First-principles data

Calculations on Rh on Ge's site in diamond-cubic Ge in Fd-3m (charge -1, no free-carrier scattering, 1e20 defects/cm³) with r2SCAN + T-matrix and Boltzmann transport (remark: this method missed its lab check on dopants that give free carriers; rough, as its electronic state depends on the k-points) yield a mean phonon-defect scattering rate (0.5 THz) of 1.2 ns⁻¹, a mean phonon-defect scattering rate (1 THz) of 300 ns⁻¹, a mean phonon-defect scattering rate (1.5 THz) of 53 ns⁻¹, a mean phonon-defect scattering rate (2 THz) of 55 ns⁻¹, a mean phonon-defect scattering rate (3 THz) of 65 ns⁻¹ and a mean phonon-defect scattering rate (4 THz) of 17 ns⁻¹.
Calculations on Ba-doped polar orthorhombic HfO2 (Pca2₁) with Ba on 3.12% of cation sites and charge-compensating vacancies on 1.56% of O sites (film orientation (111), biaxial strain 0%, alloy model: one Hf31BaO63 SQS, domain state: single, tensor axes: 1 = long axis, 3 = P direction from the fluorite reference) with r2SCAN+rVV10 (remark: not checked against measurements) yield a piezoelectric constant e33 of -1.44 C/m², a piezoelectric constant e31 of -1.58 C/m², a piezoelectric constant e32 of -1.61 C/m², a piezoelectric constant e15 of -0.25 C/m² and a piezoelectric constant e24 of 0.55 C/m².
Calculations on benzotriazole adsorbed on bare Cu2O(111) (undissociated, 0.81 molecules/nm²) with r2SCAN+rVV10 yield a shortest bond from adsorbate N to surface Cu of 1.85 Å, a shortest hydrogen bond (N-H···O, from the adsorbate's H to the acceptor) of 1.68 Å, a largest change in N-H bond length on adsorption of 0.042 Å, a largest change in C-N bond length on adsorption of -0.011 Å and a largest change in N-N bond length on adsorption of 0.010 Å.
Calculations on an O atom (bonded to 1 Ga and 3 Zn at 1.83 to 2.07 Å) in amorphous GaZnO_x (Ga/Zn = 1/2) (undefected host, quenched structure no. 1) with r2SCAN with semicore states (remark: such values missed their lab check; a learned potential made the glass) yield a quadrupole coupling C_Q of ¹⁷O of 1.55 MHz.
With r2SCAN+rVV10, we obtain for the P21/c monoclinic phase of HfO2 with Ge dopants occupying 18.8% of cation sites (zero stress, one Hf26Ge6O64 special quasirandom structure (SQS)) (remark: the monoclinic phase is strongly distorted) a mean Bader charge of Ge of 2.52 e, a mean Bader charge of Hf of 2.73 e and a mean Bader charge of O of -1.34 e.
Calculations on Zr_Cu at the 1/2⟨110⟩ edge dislocation in Cu in Fm-3m (b = 1/2⟨110⟩, line direction ⟨112⟩, slip plane (111), defect spacing of 8.7 Å along the line) with r2SCAN on PBEsol geometries (remark: this method missed its lab check) yield a binding energy to the dislocation (positive if they attract) of 0.60 eV.
Calculations on an O atom (in OH; bonded to H, and to Ga and In of the surface) of reacted H2O (split into OH (on Ga and In) and H (on O)) on clean a-InGaZnO4 slab (θ = 0.86 nm⁻²) with HSE06 ΔSCF on r2SCAN+rVV10 geometries (remark: not checked against measurements; one small patch, and a learned potential made the glass; other products may be lower) yield a core-level O 1s binding-energy shift (relative to O bonded to 2 H in gaseous H2O) of -1.38 eV.
With optB88-vdW//rev-vdW-DF2, we obtain for *OSiO → *SiO + *O on the Al/Co-terminated CoAl(110) facet (remark: the same calculation in rev-vdW-DF2 missed its lab check) an activation barrier from the adsorbed reactant of 0.49 eV.
Calculations on wurtzite ZnO alloyed with Mg at 33.3% of the cation sites ((0001) thin film under +2% biaxial strain, one quasirandom Zn32Mg16O48 supercell, monodomain state) with r2SCAN+rVV10 (remark: not checked against measurements) yield an elastic constant C11 of 201 GPa, an elastic constant C12 of 116 GPa, an elastic constant C13 of 107 GPa, an elastic constant C33 of 147 GPa and an elastic constant C44 of 49 GPa.
With RPBE on r2SCAN+rVV10 geometries, we obtain for Cu/1T-PtSe2 monolayer with one upper-face Se monovacancy (one Cu atom, no substrate) (remark: the same calculation in r2SCAN+rVV10 missed its lab check) a binding energy (at its deepest site, against the free atom, positive if bound) of 2.52 eV and an energy relative to an adatom on the pristine sheet (at its deepest site) of -1.32 eV.
With HSE06 on r2SCAN geometries, we obtain for an O atom (bonded to 2 In and 1 Ga at 1.91 to 2.23 Å) in amorphous mixed oxide of indium, gallium and zinc in the atomic proportions 2:1:1 (undefected host, quenched structure no. 1) (remark: such values missed their lab check; a learned potential made the glass) a quadrupole coupling C_Q of ¹⁷O of 4.33 MHz.
Calculations on an In atom (neighbours O at 2.06, 2.10, 2.12, 2.18, 2.28 and 2.43 Å; nearest metal Ga at 3.15 Å; 4.6 Å from the defect) at an O vacancy (charge +1; the missing O was bonded to 1 In and 2 Ga; nearest metals In at 2.1 Å, Ga at 2.2 Å, Ga at 2.4 Å, Ga at 3.2 Å and In at 3.8 Å) in amorphous In-Ga-Zn oxide (In:Ga:Zn = 3:2:1) with r²SCAN (remark: not checked against measurements; a learned potential made the glass; this method's Ga and In couplings were 30 to 70% too small in two measured radicals; the isotropic part lacks core polarization; this form is never the stable one in HSE06) yield an isotropic ¹¹⁵In hyperfine coupling of 55.3 MHz, a principal ¹¹⁵In hyperfine value (smallest in size) of 53.4 MHz, a principal ¹¹⁵In hyperfine value (middle in size) of 53.7 MHz and a principal ¹¹⁵In hyperfine value (largest in size) of 58.9 MHz.